| formula | case | method | weight of C-centered 2p orbitals in the relaxed anion's excess-electron orbital [%] | weight of O-centered 2p orbitals in the relaxed anion's excess-electron orbital [%] | weight of F-centered 2p orbitals in the relaxed anion's excess-electron orbital [%] | portion of the geometry-optimised anion's extra-electron orbital falling outside the shells occupied in the free atoms [%] | RMS radius of the excess-electron orbital in the relaxed anion [Å] |
|---|---|---|---|---|---|---|---|
| gaseous RuH(hfac)(CO)2 | name: dicarbonyl(hexafluoroacetylacetonato)hydridoruthenium | ωB97M-V//ωB97X-D3(BJ) | 60 | 29 | 4 | 4 | 2.0 |